Simulation summary

## BaMg2O3 (space group Immm), (001) surface, ending in Mg over O, from the bulk band edges
r2SCAN results
electron affinity χ: 0.63 eV

## triclinic Cs$_2$Li$_2$GeO$_4$ (space group P$\bar{1}$), (010) face, terminated by CsO over Li, from the bulk band edges
HSE06 results
electron affinity χ: -1.17 eV

## Bi12TiO20 (space group I23), (310) surface, ending in Bi (out of Bi2O3) over half a plane of O, 3 O, half a plane of O, O, BiO3 (out of Bi2O3) and Bi2O, from the bulk band edges
r2SCAN results
electron affinity χ: 2.45 eV

## spinel magnesium indium oxide, (100) face, terminated by half a layer of Mg over In$_2$O$_4$, from the bulk band edges
HSE06 results
electron affinity χ: 3.45 eV

## monoclinic chromium tetraphosphide (space group C2/c), (13$\bar{1}$) face, terminated by P over 2 P, from the bulk band edges
HSE06 results
electron affinity χ: 4.36 eV

## hexagonal scandium fluoride (space group P6/mmm), (10$\bar{1}$0) face, terminated by half a layer of ScF over 2 F, from the bulk band edges
HSE06 results
electron affinity χ: 3.20 eV

## rhombohedral magnesium hafnate (space group R3c), (11$\bar{2}$0) face, terminated by O over 2 O, from the bulk band edges
HSE06 results
electron affinity χ: 1.44 eV

## calcite-type scandium borate (space group R$\bar{3}$c), (10$\bar{1}$4) face, terminated by O over ScBO, from the bulk band edges
r2SCAN results
electron affinity χ: 2.77 eV

## monoclinic Ba$_2$(O$_2$)F$_2$ (space group C2/m), (001) face, terminated by F over Ba, from the bulk band edges
HSE06 results
electron affinity χ: 0.43 eV

## witherite (BaCO3) (space group Pnma), (101) surface, ending in 2 O over BaC, from the bulk band edges
HSE06 results
electron affinity χ: -0.04 eV

## Al2SbAs (space group I-42d), (101) surface, ending in half a plane of Al over As, from the bulk band edges
r2SCAN+rVV10 results
electron affinity χ: 4.33 eV

## orthorhombic lanthanum dititanate (space group Cmc2$_1$), (100) face, terminated by La$_2$Ti$_2$O$_7$ over La$_2$Ti$_2$O$_7$, from the bulk band edges
HSE06 results
electron affinity χ: 1.69 eV